DFT results

orthorhombic KCuCrO4F (space group Pna21); r²SCAN; ρ_calc: 3.32 g/cm3; energy relative to competing phases: 7 meV atom⁻¹; cohesion energy: 4.41 eV atom⁻¹
cubic Ir-Hf-Ga compound Ir2HfGa (space group Fm-3m); PBEsol; ρ_calc: 16.91 g/cm3; energy relative to competing phases: 123 meV atom⁻¹; total DOS at the Fermi energy: 1.24 per eV per atom
cubic Ba-Ag-Bi compound Ba2AgBi (space group Fm-3m); r²SCAN+rVV10; ρ_calc: 6.76 g/cm3; energy relative to competing phases: 48 meV atom⁻¹; cohesion energy: 3.33 eV atom⁻¹
rhombohedral YAg3Se3 (yttrium silver selenide) (space group R-3); r²SCAN+rVV10; ρ_calc: 6.62 g/cm3; energy relative to competing phases: 35 meV atom⁻¹; cohesion energy: 3.96 eV atom⁻¹
rhombohedral NaNiVO4 (sodium nickel vanadium oxide) (space group R-3); r²SCAN; ρ_calc: 3.50 g/cm3; energy relative to competing phases: -3 meV atom⁻¹; cohesion energy: 5.23 eV atom⁻¹
tetragonal Nb5C4N (space group I4/m); r²SCAN; ρ_calc: 7.83 g/cm3; energy relative to competing phases: 30 meV atom⁻¹; cohesion energy: 7.49 eV atom⁻¹; total DOS at the Fermi energy: 0.37 per eV per atom
rhombohedral Li2MgMo6CN8 (space group R3m); r²SCAN; ρ_calc: 7.01 g/cm3; energy relative to competing phases: 33 meV atom⁻¹; cohesion energy: 5.43 eV atom⁻¹; total DOS at the Fermi energy: 0.19 per eV per atom
MgV2S4 (space group Pnnm); r²SCAN+rVV10; ρ_calc: 3.59 g/cm3; energy relative to competing phases: 101 meV atom⁻¹; cohesion energy: 4.71 eV atom⁻¹
orthorhombic Ba3TiO5 (barium titanium oxide) (space group Amm2); r²SCAN; ρ_calc: 5.96 g/cm3; energy relative to competing phases: 21 meV atom⁻¹; cohesion energy: 5.93 eV atom⁻¹
orthorhombic RbSr10SnSb9 (rubidium strontium tin antimonide) (space group Iba2); r²SCAN+rVV10; ρ_calc: 4.99 g/cm3; energy relative to competing phases: 1 meV atom⁻¹; cohesion energy: 3.46 eV atom⁻¹
monoclinic Ti4N3 (titanium nitride) (space group P2/c); r²SCAN; ρ_calc: 5.13 g/cm3; energy relative to competing phases: -3 meV atom⁻¹; cohesion energy: 6.50 eV atom⁻¹; total DOS at the Fermi energy: 0.44 per eV per atom
tetragonal MgBeSi2As4 (space group I-4); r²SCAN; ρ_calc: 3.82 g/cm3; energy relative to competing phases: 47 meV atom⁻¹; cohesion energy: 3.60 eV atom⁻¹